Computed values

VSnAs2 [P-1]
functional: r²SCAN+rVV10
density: 6.47 g/cm³
energy above competing phases: 59 meV/atom
cohesive energy: 3.95 eV/atom
states at Fermi level: 0.27 per eV per atom

Ga2N [P3m1]
functional: r²SCAN
calculated band gap: 0.00 eV

PO [P-3m1]
functional: HSE
calculated band gap: 1.39 eV

ZrWN2 [Pnma], (102) surface
functional: r²SCAN
surface energy: 2.17 J/m2

TiFeSi [Pnma], double counting: fixed, bands: pbesol, kelvin: 600
functional: PBEsol+DMFT at 600 K with a fixed double counting, paramagnetic
paramagnet's gap by DMFT: 0.0 eV
mass enhancement by DMFT: 2.30
electronic heat capacity coefficient γ by DMFT, per formula unit: 28.1 mJ/(mol K²)
paramagnet's largest lasting local moment along one axis by DMFT: 1.10 μB
largest instantaneous local moment along one axis by DMFT: 1.97 μB

SrCoAs2O7 [P21/c]
functional: r²SCAN+U
bulk modulus: 61 GPa

VSb2Se7 [P-1]
functional: r²SCAN+rVV10
remark: the magnetic order is undecided
net moment: 0.20 μB/atom

Mn2GaC MAX phase [P63/mmc], double counting: fixed, bands: r2scan, kelvin: 600
functional: r²SCAN+DMFT at 600 K with a fixed double counting
magnetic ions' share of the states at the poorer edge of the gap by DMFT, taken as 0 if there is no gap or a wide band sets it: 0.00 %